K2Zn7Po4 in P2/m (no spin) was studied in r²SCAN, where its ΔE_f equals -0.22 eV atom⁻¹. orthorhombic yttrium boride Y7B in Cmcm, #63 was studied in r²SCAN, where its ΔE_f equals -0.10 eV atom⁻¹. Within r2SCAN+rVV10, TiMnRuGa in F-43m is found to have a ΔE_f of -0.50 eV atom⁻¹. Within r2SCAN+rVV10, monoclinic rhodium vanadium sulfide RhVS3 in P2/m, #10 is found to have a ΔE_f of -0.89 eV atom⁻¹. Within r2SCAN+rVV10, triclinic VSb2Se7 in P-1, #2 is found to have a ΔE_f of -0.35 eV atom⁻¹. rhombohedral thallium magnesium osmium oxide TlMg2OsO6 in R3, #146 was studied in HSE, where its ΔE_f equals -1.58 eV atom⁻¹. K2VMnH6 in Fm-3m was studied in r2SCAN+rVV10, where its ΔE_f equals -0.24 eV atom⁻¹. Within r²SCAN, hexagonal cobalt gallium germanide Co6GaGe in P-6m2, #187 is found to have a ΔE_f of 0.02 eV atom⁻¹.